Calculated properties

compound  system  method  average Sb–F bond length [Å]  mean Sb–OH bond distance [Å]  number of solute–outer water hydrogen bonds with the solute as donor  no. of H-bonds accepted from outer H₂O
[SbF5(OH)]⁻ dissolved in water  singlet with an octahedral ligand arrangement  B3LYP-D4/C-PCM with 12 explicit outer waters  1.950  1.935  1  4
[SbF(OH)5]⁻ dissolved in water  singlet with an octahedral ligand arrangement  B3LYP-D4/C-PCM with 12 explicit outer waters  1.991  2.008  4  7